First-principles data

P on O's site in ZnInGaO4 (R3m) (ordered model, (3 Ga + 1 Zn)-coordinated O site, charge +1, P relaxed off the site) was studied in HSE06 (remark: its small supercell probably lowers the symmetry), where its d(P–Zn) for the nearest Zn atom among the neighbours of P and of its original site equals 3.16 Å and its k_stretch(P–Zn) for the Zn closest to P among those adjacent to it or to its initial site equals 0.8 eV/Å².